First-principles data

Mn2CrSi6 (C222) | hybrid DFT (HSE06) | computed minimum vertical gap between the valence and conduction bands: 0.33 eV
PuMnRbO6 (P312) | r²SCAN+U | computed minimum vertical gap between the valence and conduction bands: 1.54 eV | computed E_gap with SO coupling: 1.23 eV
B3 ZnO | hybrid DFT (HSE06) | computed minimum vertical gap between the valence and conduction bands: 2.41 eV | computed E_gap with SO coupling: 2.38 eV [lab value: band gap = 3.27 eV (zinc blende)]
CrTiP3O12 (P1) | hybrid DFT (HSE06) | computed minimum vertical gap between the valence and conduction bands: 1.04 eV
AlIrFeTi (F-43m) | hybrid DFT (HSE06) | computed minimum vertical gap between the valence and conduction bands: 1.75 eV | computed E_gap with SO coupling: 1.55 eV | computed min. direct gap (incl. SOC): 1.70 eV
MnTe (P21/m) | hybrid DFT (HSE06) | computed minimum vertical gap between the valence and conduction bands: 1.47 eV | computed E_gap with SO coupling: 1.29 eV [lab value: MnTe (NiAs type, P63/mmc): smallest direct gap = 1.3 eV (approximate); MnTe (P63/mmc): band gap = 1.3 eV (approximate)]
SrLaBi2S6 (P21/c) | hybrid DFT (HSE06) | computed minimum vertical gap between the valence and conduction bands: 1.91 eV | computed E_gap with SO coupling: 1.04 eV | computed min. direct gap (incl. SOC): 1.57 eV
GaZn2NaO4 (I-42m) | hybrid DFT (HSE06) | computed minimum vertical gap between the valence and conduction bands: 3.35 eV | computed E_gap with SO coupling: 3.35 eV
MnBaF6 (R-3m) | hybrid DFT (HSE06) | computed minimum vertical gap between the valence and conduction bands: 5.32 eV
SmK2P2S7 (C2) | r²SCAN+rVV10 (remark: 4f levels left out) | computed minimum vertical gap between the valence and conduction bands: 2.62 eV
AmNaFr2F6 (Fm-3m) | DFT (r2SCAN) | computed minimum vertical gap between the valence and conduction bands: 0.85 eV | computed E_gap with SO coupling: 0.63 eV
Be2BaH6 (C2/c) | hybrid DFT (HSE06) | computed minimum vertical gap between the valence and conduction bands: 3.65 eV | computed E_gap with SO coupling: 3.58 eV
AmAtF (P4/nmm) | hybrid DFT (HSE06) | computed minimum vertical gap between the valence and conduction bands: 2.02 eV
K3DyY2S6 (C2/m) | hybrid DFT (HSE06) (remark: 4f levels left out) | computed minimum vertical gap between the valence and conduction bands: 3.68 eV
BaLiBO3 (P21/c) | hybrid DFT (HSE06) | computed minimum vertical gap between the valence and conduction bands: 6.15 eV | computed E_gap with SO coupling: 6.15 eV
EuCsO2 (P63/mmc) | hybrid DFT (HSE06) | computed minimum vertical gap between the valence and conduction bands: 3.45 eV
YCsSe2 (P63/mmc) | hybrid DFT (HSE06) | computed minimum vertical gap between the valence and conduction bands: 3.48 eV | computed E_gap with SO coupling: 2.55 eV | computed min. direct gap (incl. SOC): 3.37 eV
ScKCs2Sb2 (Ibam) | r²SCAN+rVV10 | computed minimum vertical gap between the valence and conduction bands: 1.41 eV | computed E_gap with SO coupling: 1.39 eV
Rh3Nb2MgSb3 (Cc) | hybrid DFT (HSE06) | computed minimum vertical gap between the valence and conduction bands: 1.38 eV | computed E_gap with SO coupling: 1.32 eV | computed min. direct gap (incl. SOC): 1.37 eV
C10H10Br4MnN2 (C2/c) | hybrid DFT (HSE06) | computed minimum vertical gap between the valence and conduction bands: 1.83 eV
NpCaNa2O4 (P2/m) | hybrid DFT (HSE06) | computed minimum vertical gap between the valence and conduction bands: 3.13 eV
tohdite (Al5O8H) | DFT (r2SCAN) | computed minimum vertical gap between the valence and conduction bands: 5.93 eV
Hg2CuRb3F9 (C2/m) | hybrid DFT (HSE06) | computed minimum vertical gap between the valence and conduction bands: 2.98 eV | computed E_gap with SO coupling: 2.59 eV
ZrSeS (Pmn21) | r²SCAN+rVV10 | computed minimum vertical gap between the valence and conduction bands: 0.90 eV